Rb2Te2 (P-62m) / diffusion Monte Carlo on cohesion (with LDA's fixed nodes, against r²SCAN+rVV10) / correction by diffusion Monte Carlo to the cohesive energy -0.01 eV per atom
beta-silicon nitride (P63/m) / diffusion Monte Carlo on cohesion (with LDA's fixed nodes, against r²SCAN) / correction by diffusion Monte Carlo to the cohesive energy 0.05 eV per atom
antifluorite sodium selenide / diffusion Monte Carlo on cohesion (with LDA's fixed nodes, against r²SCAN+rVV10) / correction by diffusion Monte Carlo to the cohesive energy -0.04 eV per atom
orthorhombic Ca3AsN / diffusion Monte Carlo on cohesion (with LDA's fixed nodes, against r²SCAN) / correction by diffusion Monte Carlo to the cohesive energy -0.24 eV per atom
C6H14N4 (P21/c) / diffusion Monte Carlo on cohesion (with LDA's fixed nodes, against r²SCAN+rVV10) / correction by diffusion Monte Carlo to the cohesive energy 0.00 eV per atom
tetragonal SiS2 (I-42d) / diffusion Monte Carlo on cohesion (with LDA's fixed nodes, against r²SCAN) / correction by diffusion Monte Carlo to the cohesive energy 0.05 eV per atom
LiScSiO4 (Pnma) / diffusion Monte Carlo on cohesion (with LDA's fixed nodes, against r²SCAN) / correction by diffusion Monte Carlo to the cohesive energy 0.01 eV per atom
CaSiP2 (I-42d) / diffusion Monte Carlo on cohesion (with LDA's fixed nodes, against r²SCAN) / correction by diffusion Monte Carlo to the cohesive energy -0.08 eV per atom